crystal	space group	case	observed	functional	result
BiFeO6Sc2	R3	-	-	SevenNet-0 (machine-learned potential)	shear modulus (Hill average) 54.74 GPa; Young's modulus (Hill average) 145.8 GPa; elastic constant C11 233.0 GPa; elastic constant C12 125.1 GPa; elastic constant C13 102.2 GPa; elastic constant C33 188.1 GPa
GeN4O2Si2Zr	P1	-	-	MACE-MPA-0 (machine-learned potential)	shear modulus (Hill average) 46.80 GPa; Young's modulus (Hill average) 119.8 GPa; Poisson's ratio (Hill average) 0.280; longitudinal speed of sound in a polycrystal 6.556 km/s; transverse speed of sound in a polycrystal 3.622 km/s; elastic Debye temperature 494.6 K
monoclinic InSe	C2/m	-	-	PBE+D3(BJ)	shear modulus (Hill average) 18.70 GPa; Young's modulus (Hill average) 47.28 GPa
rock salt SbSn	Fm-3m	-	-	PET-MAD-S 1.6 (machine-learned potential)	shear modulus (Hill average) 32.70 GPa; Young's modulus (Hill average) 82.41 GPa; elastic constant C11 131.8 GPa; elastic constant C12 19.95 GPa; elastic constant C44 22.48 GPa
rock salt AlN	-	-	AlN (P63mc): shear modulus 131 GPa (ceramic, average over several tests, plate impact tests), Young's modulus 300 GPa (ceramic, 95% purity, zero open porosity)	PBE+D3	shear modulus (Hill average) 226.9 GPa; Young's modulus (Hill average) 528.4 GPa; energy relative to the wurtzite structure 137.1 meV/atom
ordered Ge0.5Sn2.5N4	I-4	-	-	r2SCAN meta-GGA	shear modulus (Hill average) 51.66 GPa; Young's modulus (Hill average) 133.0 GPa; elastic constant C11 130.8 GPa; elastic constant C12 96.60 GPa; elastic constant C13 82.20 GPa
Ga2MnRu	P4/mmm	-	-	PET-OMat-S (machine-learned potential)	shear modulus (Hill average) 46.95 GPa; Young's modulus (Hill average) 124.2 GPa; elastic constant C11 162.4 GPa; elastic constant C12 77.43 GPa; elastic constant C13 102.1 GPa; elastic constant C33 162.5 GPa
ordered Mg0.5Zn0.5O	R-3m	-	-	rigid-ion Morse (force field)	shear modulus (Hill average) 106.8 GPa; Young's modulus (Hill average) 267.1 GPa; energy relative to the Pmn21 structure -95.07 meV/atom
CdPbH3F3	Pmmm	-	-	SevenNet-l3i5 (machine-learned potential)	shear modulus (Hill average) 11.21 GPa; Young's modulus (Hill average) 29.94 GPa
InP	-	-	shear modulus 33 GPa, Young's modulus 92 GPa (zincblende, single crystal, 300 K, any direction within (111) plane, derived from measured elastic constants, ultrasound velocity), C11 102.2 GPa (zinc blende, 300 K), C12 57.6 GPa (single crystal, 298 K), C44 45.6 GPa (298 K)	rSCAN	shear modulus (Hill average) 35.05 GPa; Young's modulus (Hill average) 89.85 GPa; elastic constant C11 98.89 GPa; elastic constant C12 53.48 GPa; elastic constant C44 46.90 GPa
Cu4Br3Cl	Pm-3m	-	-	PET-MAD-S 1.6 (machine-learned potential)	shear modulus (Hill average) 10.18 GPa; Young's modulus (Hill average) 29.05 GPa; elastic constant C11 83.77 GPa; elastic constant C12 57.75 GPa; elastic constant C44 8.63 GPa; Poisson's ratio (Hill average) 0.427
Ni2Cu5	R-3m	-	-	MEAM (force field)	shear modulus (Hill average) 61.71 GPa; Young's modulus (Hill average) 163.4 GPa; elastic constant C11 262.1 GPa; elastic constant C12 112.3 GPa; elastic constant C13 89.99 GPa; elastic constant C33 281.3 GPa
ScGaN2	P4/mmm	on the lattice of ScAlN2	-	DFT (PBEsol)	shear modulus (Hill average) 164.1 GPa; Young's modulus (Hill average) 406.2 GPa; elastic constant C11 500.2 GPa; elastic constant C12 122.7 GPa; elastic constant C13 157.6 GPa; elastic constant C33 445.9 GPa
BeHg3Mg3S7	R3m	-	-	PET-OMat-S (machine-learned potential)	shear modulus (Hill average) 15.43 GPa; Young's modulus (Hill average) 42.30 GPa; elastic constant C11 70.88 GPa; elastic constant C12 45.24 GPa; elastic constant C13 40.18 GPa; elastic constant C33 102.9 GPa
CdCu2Te4Ti	I-42m	-	-	PET-OMat-S (machine-learned potential)	shear modulus (Hill average) 12.15 GPa; Young's modulus (Hill average) 33.56 GPa; elastic constant C11 56.85 GPa; elastic constant C12 41.13 GPa; elastic constant C13 41.98 GPa; elastic constant C33 61.11 GPa
HfPdSiZr	Pm	-	-	PET-MAD-S 1.6 (machine-learned potential)	shear modulus (Hill average) 43.14 GPa; Young's modulus (Hill average) 117.5 GPa; Poisson's ratio (Hill average) 0.362; longitudinal speed of sound in a polycrystal 4.655 km/s; transverse speed of sound in a polycrystal 2.166 km/s; elastic Debye temperature 275.8 K